Calculated properties

HgSe<sub>4</sub>Zn<sub>3</sub> [Pmm2, orthorhombic] was studied in Stillinger-Weber (force field) (remark: without LO-TO splitting), where its ω<sub>max</sub>(Γ) equals 329 cm-1.
Within r²SCAN, CdCu<sub>2</sub>O<sub>4</sub> [I4<sub>1</sub>/a, tetragonal] is found to have an average volume per atom of 10.7 Å³/atom.
Within GGA-PBEsol, AlAs<sub>4</sub>In<sub>4</sub>P [Imm2, orthorhombic] is found to have a Voigt–Reuss–Hill shear modulus of 29.67 GPa, a Hill-averaged Young's modulus of 76.53 GPa, a Poisson's ratio ν<sub>H</sub> in the Hill approximation of 0.290, an empirical Vickers hardness estimate of 4.480 GPa, a longitudinal wave speed c<sub>L</sub> in a polycrystal of 4.419 km s⁻¹ and an isotropic aggregate V<sub>S</sub> of 2.405 km s⁻¹.
F<sub>6</sub>InPd [P-1, triclinic] (ε_[100] = -1.2%, uniaxial) was studied in PBEsol+DMFT, where its largest paramagnetic-state d-shell local moment at long times equals 0.893 μB and its largest instantaneous d-shell magnetic moment equals 1.153 μB.
Within r²SCAN, In3BP2As2 [Cmm2] is found to have a CBM effective mass of 0.24 m_0.
Within r²SCAN, SrFeRhAs2 [F222] (I-4m2 order) is found to have an average volume per atom of 19.1 Å³/atom.
boron nitride [P-6m2, hexagonal] (ε_[1-100] = +2%, uniaxial) was studied in GFN1-xTB (tight binding) (remark: doubtful), where its CBM effective mass equals 1.44 m_0.
Within LDA, MnPt2Se6 [C2/m] (no spin) (remark: doubtful: it includes the strain energy of another functional's geometry) is found to have an energy relative to the FM-initialized state of 731.9 meV per Mn atom.
Within M11, La<sub>3</sub>O<sub>9</sub>ScY<sub>2</sub> [P3m1, trigonal] is found to have a calculated band gap of 10.11 eV.
Na4Cu2I5Cl [C2/m] was studied in HSE, where its calculated band gap equals 3.03 eV.
Within MACE-MPA-0 (machine-learned potential), CdTa2O6 [C2/m] (remark: without LO-TO splitting) is found to have an ω<sub>max</sub>(Γ) of 809 cm-1.
Within GGA-PBEsol, TaTi<sub>2</sub> [Fd-3m, cubic] is found to have a mass density of 9.136 g/cc, a mean nearest-neighbor separation of 2.760 Å, a cell parameter a of 7.382 Å and an average distance from the Ti site to its 6 nearest neighbors of 2.610 Å.